Computed values

magnesium on the Co sublattice at the Σ11 (113)[1-10] symmetric tilt grain boundary in fluorite CoSi2, 1.07 solute atoms/nm² by r2SCAN (remark: not checked against measurements) → segregation energy from the same sort of site in bulk CoSi2 (negative if bound) at the most stable site -2.44 eV